Calculated properties

the β-Si3N4(10-10) surface with NH2 and NH densities of 4.5 and 4.5 per nm², after 6.0 HCl per nm² were adsorbed (lateral cell area of 1.32 nm²) was studied in r2SCAN+rVV10, where its shift of the vacuum level from the unmodified surface, relative to the potential deep in the slab equals 1.15 eV.